According to PBE+D3(BJ), Te substituting for I (4-fold site) in CsI3 (Pnma) (4.17% Te) has a net spin magnetic moment per cell of 1 Bohr magnetons and a largest on-site spin moment of 0.356 Bohr magnetons.
According to PBEsol, a neutral Cu vacancy in AgCuPO4 (P21/c) (28-atom cell) has a net spin magnetic moment per cell of 1.002 Bohr magnetons and a largest on-site spin moment of 0.496 Bohr magnetons.
At the PBE level, P on the O site (site 3 of 3) in Ba1 O6 Sr1 Ti2 (Amm2) (4.17% P) shows a net spin magnetic moment per cell of 1 Bohr magnetons and a largest on-site spin moment of 0.320 Bohr magnetons.
According to PBE+D4, a neutral In vacancy (next to 4 As) in InGaPAs (P3m1) (36-atom cell) (remark: doubtful) has a net spin magnetic moment per cell of 0.000 Bohr magnetons and a largest on-site spin moment of 0.000 Bohr magnetons.
At the PBE level, Pb on the Ti site in a sheet of Cl3 Ti1 (1 in 8) shows a net spin magnetic moment per cell of 6 Bohr magnetons and a largest on-site spin moment of 0.814 Bohr magnetons.
According to PW91, a neutral P vacancy defect (next to 2 Al and 2 Ga) in Al3 As1 Ga1 P3 (Cm) (under -1% of biaxial strain in the (001) plane (on the ordered crystal's own axes), 32-atom cell) (remark: doubtful) has a net spin magnetic moment per cell of 0.190 Bohr magnetons and a largest on-site spin moment of 0.019 Bohr magnetons.
At the rev-vdW-DF2 level, Sb substituting for Mg (site 1 of 2) in Mg3H4O5 (P-3m1) (1 in 12) shows a net spin magnetic moment per cell of 1 Bohr magnetons and a largest on-site spin moment of 0.272 Bohr magnetons.
According to WC, a neutral Ga vacancy defect (site 1 of 3) in Al1 Ga3 O6 (Cm) (30-atom cell) has a net spin magnetic moment per cell of 3 Bohr magnetons and a largest on-site spin moment of 0.301 Bohr magnetons.
According to PBE, neutral interstitial Li in Ga2 O8 Sc2 Si1 (C2/m) (39-atom cell) (remark: doubtful: the moment doesn't fit the electron count, so bands are partly filled on this k-mesh) has a net spin magnetic moment per cell of 0.523 Bohr magnetons and a largest on-site spin moment of 0.102 Bohr magnetons.
At the LDA level, Sb substituting for Si (site 2 of 2) in GeSi5N8 (I-4) (1 in 10) (remark: doubtful) shows a net spin magnetic moment per cell of 0.206 Bohr magnetons and a largest on-site spin moment of 0.039 Bohr magnetons.
At the SCAN level, a neutral Zr vacancy defect in Li2 O6 Te1 Zr1 (R3) (40-atom cell) shows a net spin magnetic moment per cell of 4.002 Bohr magnetons and a largest on-site spin moment of 0.649 Bohr magnetons.
At the rVV10 level, a neutral C vacancy (site 1 of 2) in graphite (C) (P63/mmc) (48-atom cell) (remark: doubtful) shows a net spin magnetic moment per cell of 0.468 Bohr magnetons and a largest on-site spin moment of 0.060 Bohr magnetons.